Calculated properties

DFT-PBEsol run on ZrMn6AlSn5 intermetallic [P-6m2] finished: shear modulus (Hill average) = 88.96 GPa, Young's modulus (Hill average) = 219.0 GPa, elastic constant C11 = 271.3 GPa, elastic constant C12 = 81.43 GPa, elastic constant C13 = 57.44 GPa, elastic constant C33 = 284.9 GPa
DFT (LDA) run on Sr6N2BiSb [Fm-3m] finished: shear modulus (Hill average) = 44.40 GPa, Young's modulus (Hill average) = 105.1 GPa, highest zone-centre vibration of the computed cell = 407.4 cm⁻¹, Poisson's ratio (Hill average) = 0.184, longitudinal speed of sound in a polycrystal = 4.536 km/s, transverse speed of sound in a polycrystal = 2.823 km/s
DFT-PBEsol run on EuHCl [P4/nmm] finished: shear modulus (Hill average) = 29.91 GPa, Young's modulus (Hill average) = 74.39 GPa, elastic constant C11 = 89.75 GPa, elastic constant C12 = 28.50 GPa, elastic constant C13 = 33.50 GPa, elastic constant C33 = 67.55 GPa
MACE-MPA-0 (machine-learned potential) run on Co2Ag2TeO6 [C2/m] finished: shear modulus (Hill average) = 21.89 GPa, Young's modulus (Hill average) = 59.25 GPa, highest zone-centre vibration of the computed cell = 603.5 cm⁻¹, Poisson's ratio (Hill average) = 0.353, longitudinal speed of sound in a polycrystal = 4.129 km/s, transverse speed of sound in a polycrystal = 1.968 km/s
PET-MAD-S 1.6 (machine-learned potential) run on Hf5BN4 [I4/m] finished: shear modulus (Hill average) = 159.8 GPa, Young's modulus (Hill average) = 383.8 GPa, elastic constant C11 = 466.6 GPa, elastic constant C12 = 97.88 GPa, elastic constant C13 = 68.37 GPa, elastic constant C33 = 520.5 GPa
DFT-PBEsol run on Al2AsSb [I-42d] finished: shear modulus (Hill average) = 33.62 GPa, Young's modulus (Hill average) = 85.44 GPa, elastic constant C11 = 93.04 GPa, elastic constant C12 = 46.60 GPa
SevenNet-l3i5 (machine-learned potential) run on CsAg2BrCl2 [Cmcm] finished: shear modulus (Hill average) = 4.14 GPa, Young's modulus (Hill average) = 10.68 GPa, highest zone-centre vibration of the computed cell = 218.9 cm⁻¹, energy of mixing from CsAg2Br3 and CsAg2Cl3 in the Cmcm structure = -3.909 meV/atom, Poisson's ratio (Hill average) = 0.289, longitudinal speed of sound in a polycrystal = 1.869 km/s
rVV10 run on calcium manganese bromide Ca2MnBr6 [C2/m] finished: shear modulus (Hill average) = 9.20 GPa, Young's modulus (Hill average) = 23.83 GPa, largest spin moment on one atom = 4.528 μB, Poisson's ratio (Hill average) = 0.296
MACE-MPA-0 (machine-learned potential) run on GaPTe2Se2 [P1] finished: shear modulus (Hill average) = 8.70 GPa, Young's modulus (Hill average) = 22.43 GPa, Poisson's ratio (Hill average) = 0.289, longitudinal speed of sound in a polycrystal = 2.547 km/s, transverse speed of sound in a polycrystal = 1.388 km/s, elastic Debye temperature = 146.0 K
PET-OMat-S (machine-learned potential) run on W2Pt4Ni3 intermetallic [C2/m] finished: shear modulus (Hill average) = 99.45 GPa, Young's modulus (Hill average) = 263.9 GPa, Poisson's ratio (Hill average) = 0.327, longitudinal speed of sound in a polycrystal = 4.705 km/s, transverse speed of sound in a polycrystal = 2.387 km/s, elastic Debye temperature = 330.5 K
PET-MAD-S 1.6+D3(BJ) (machine-learned potential) run on Po6Bi4As2Se3 [C2/m] finished: shear modulus (Hill average) = 13.33 GPa, Young's modulus (Hill average) = 32.82 GPa, highest zone-centre vibration of the computed cell = 161.2 cm⁻¹, energy of mixing from Po2As2Se and Po2Bi2Se in the R-3m structure = 10.56 meV/atom, Poisson's ratio (Hill average) = 0.231
DFT-PBEsol run on chalcopyrite AlAgSe2 [I-42d] finished: shear modulus (Hill average) = 18.26 GPa, Young's modulus (Hill average) = 49.88 GPa, elastic constant C11 = 80.54 GPa, elastic constant C12 = 54.76 GPa, elastic constant C13 = 54.06 GPa, elastic constant C33 = 72.90 GPa
DFT-PBEsol run on Sr2HgAsSb [Cmc21] finished: shear modulus (Hill average) = 21.79 GPa, Young's modulus (Hill average) = 55.35 GPa, Poisson's ratio (Hill average) = 0.270, longitudinal speed of sound in a polycrystal = 3.308 km/s, transverse speed of sound in a polycrystal = 1.857 km/s, elastic Debye temperature = 197.8 K
PET-MAD-S 1.6 (machine-learned potential) run on Cd4At7Cl [P1] finished: shear modulus (Hill average) = 3.69 GPa, Young's modulus (Hill average) = 9.98 GPa, highest zone-centre vibration of the computed cell = 230.1 cm⁻¹, energy of mixing from CdAt2 and CdCl2 in the I-42d structure = 5.136 meV/atom, Poisson's ratio (Hill average) = 0.351, longitudinal speed of sound in a polycrystal = 1.596 km/s
PET-MAD-S 1.6 (machine-learned potential) run on ZrTl2Ga intermetallic [Fmmm] finished: shear modulus (Hill average) = 35.39 GPa, Young's modulus (Hill average) = 91.17 GPa, elastic constant C11 = 115.0 GPa, elastic constant C12 = 67.64 GPa, elastic constant C13 = 42.07 GPa, elastic constant C33 = 115.0 GPa
SevenNet-0 (machine-learned potential) run on Sc3IrRhCu [C2/m] finished: shear modulus (Hill average) = 18.54 GPa, Young's modulus (Hill average) = 53.13 GPa, highest zone-centre vibration of the computed cell = 197.9 cm⁻¹, energy of mixing from Sc3Ir2Cu and Sc3Rh2Cu in the Cmmm structure = -6.550 meV/atom, Poisson's ratio (Hill average) = 0.433, longitudinal speed of sound in a polycrystal = 4.442 km/s